Formula  Space group  Case  Method  Result
cubic La2RuScSe6  Fm-3m  at a pressure of 1 GPa  DFT-PBEsol  density of states within about 0.2 eV of the Fermi level 0.671 states/eV per atom
SrMgHg2In2  P-3m1  -  DFT-HSE06  density of states within about 0.2 eV of the Fermi level 0.390 states/eV per atom
VTaSiC3  P3m1  +1% uniaxial strain along [1-100], other dimensions held  DFT-HSE06  density of states within about 0.2 eV of the Fermi level 0.315 states/eV per atom
HfNbCoSi2  C2/m  +1.5% biaxial strain in the (010) plane  DFT-r2SCAN  density of states within about 0.2 eV of the Fermi level 0.562 states/eV per atom; energy relative to the unstrained cell 6.439 meV/atom; mean in-plane stress, positive in tension 4.368 GPa
hexagonal CoB  P-6m2  -  mTASK  density of states within about 0.2 eV of the Fermi level 0.347 states/eV per atom; mean Fermi velocity 2.454 10⁵ m/s
tetragonal Pb2Cd3SeTe4  I4mm  -  r2SCAN-L  density of states within about 0.2 eV of the Fermi level 0.208 states/eV per atom
monoclinic TiWNiCu  Pm  -  DFT (LDA)  density of states within about 0.2 eV of the Fermi level 0.699 states/eV per atom
β-Cr2N  -  -  DFT-PBEsol  density of states within about 0.2 eV of the Fermi level 1.025 states/eV per atom
B2 TiRu  Pm-3m  -1.5% uniaxial strain along [111]  DFT-HSE06  density of states within about 0.2 eV of the Fermi level 0.156 states/eV per atom; mean Fermi velocity 8.950 10⁵ m/s; energy relative to the unstrained cell 3.318 meV/atom; uniaxial stress, positive in tension -4.667 GPa
orthorhombic YTiPd6  Pmm2  in the YTiAu6 lattice  r2SCAN+SOC  density of states within about 0.2 eV of the Fermi level 0.526 states/eV per atom
monoclinic Rh5Ge  C2/m  biaxially strained by +1.5% in the (001) plane  DFT-PBEsol  density of states within about 0.2 eV of the Fermi level 1.206 states/eV per atom; energy relative to the unstrained cell 8.677 meV/atom; mean in-plane stress, positive in tension 6.720 GPa
rhombohedral KSmSe2  R-3m  [11-20] axis strained uniaxially by +2%  v2-sregTM  density of states within about 0.2 eV of the Fermi level 1.055 states/eV per atom; mean Fermi velocity 0.636 10⁵ m/s; spin polarisation near the Fermi level 99.98 %; largest spin moment on one atom 5.073 μB
monoclinic Ni3Ag2Al  C2/m  -  rSCAN  density of states within about 0.2 eV of the Fermi level 0.463 states/eV per atom
orthorhombic Hf3SiO  Cmcm  in the Ti3SiO lattice  DFT-PBEsol  density of states within about 0.2 eV of the Fermi level 0.256 states/eV per atom
tetragonal Cu2TlSe2  I4/mmm  -  AM05  density of states within about 0.2 eV of the Fermi level 0.461 states/eV per atom
tetragonal GaMnRh2  P4/mmm  -  r2SCAN+SOC  density of states within about 0.2 eV of the Fermi level 0.486 states/eV per atom; largest spin moment on one atom 3.830 μB; largest orbital moment on one atom, in size 0.016 μB
orthorhombic NbCu3Al  Cmcm  [001] axis strained uniaxially by +0.75%  DFT-r2SCAN  density of states within about 0.2 eV of the Fermi level 0.437 states/eV per atom; energy relative to the unstrained cell 0.250 meV/atom; uniaxial stress, positive in tension 0.729 GPa
tetragonal Ti2Ag3  I4/mmm  -  revTPSS  density of states within about 0.2 eV of the Fermi level 0.795 states/eV per atom; spin polarisation near the Fermi level 4.87 %; largest spin moment on one atom 0.728 μB
Ta3W2Mo3  Immm  +1.6% uniaxial strain along [010]  DFT-r2SCAN  density of states within about 0.2 eV of the Fermi level 0.457 states/eV per atom; energy relative to the unstrained cell 3.461 meV/atom; uniaxial stress, positive in tension 4.139 GPa
In5As2Sb3  R-3m  -  DFT-r2SCAN  density of states within about 0.2 eV of the Fermi level 0.548 states/eV per atom
orthorhombic Ni2Te  Cmcm  in the Ni2Se lattice  HSE03  density of states within about 0.2 eV of the Fermi level 0.615 states/eV per atom
NaCl-type ZrS  -  -  GFN1-xTB (tight binding)  density of states within about 0.2 eV of the Fermi level 6.169 states/eV per atom; mean Fermi velocity 0.626 10⁵ m/s; energy relative to the P4/nmm structure 40.92 meV/atom
Mg3Sc2Co2  C2/m  -  DFT-r2SCAN  density of states within about 0.2 eV of the Fermi level 0.627 states/eV per atom
rhombohedral W2Hf3C5  R-3m  in the W2Ti3C5 lattice  DFT-r2SCAN  density of states within about 0.2 eV of the Fermi level 0.274 states/eV per atom
rhombohedral Ti3NiS6  R-3  [1-100] axis strained uniaxially by -1.5%  DFT-r2SCAN  density of states within about 0.2 eV of the Fermi level 0.342 states/eV per atom; energy relative to the unstrained cell 2.038 meV/atom; uniaxial stress, positive in tension -2.397 GPa
ScAuIn5  P4/mmm  -1% uniaxial strain along [001]  DFT-HSE06  density of states within about 0.2 eV of the Fermi level 0.338 states/eV per atom
orthorhombic MnFeCo2Ni4  Pmm2  biaxially strained by -1.5% in the (001) plane  revTPSS  density of states within about 0.2 eV of the Fermi level 0.810 states/eV per atom; spin polarisation near the Fermi level -42.54 %; largest spin moment on one atom 3.257 μB
tetragonal In2AlP3  I4/mmm  in the In2AlAs3 lattice  DFT-r2SCAN  density of states within about 0.2 eV of the Fermi level 0.481 states/eV per atom
NiZnAs  F-43m  -  AM05  density of states within about 0.2 eV of the Fermi level 0.404 states/eV per atom; mean Fermi velocity 7.108 10⁵ m/s
HfTiSe3Te  Cm  -  rev-vdW-DF2  density of states within about 0.2 eV of the Fermi level 0.267 states/eV per atom
hexagonal Ti  P6/mmm  applied [11-20]–[1-100] shear of +2.4%  rVV10  density of states within about 0.2 eV of the Fermi level 1.037 states/eV per atom; mean Fermi velocity 2.136 10⁵ m/s
monoclinic WPtS3Se  Pm  -  vdW-DF-cx  density of states within about 0.2 eV of the Fermi level 0.398 states/eV per atom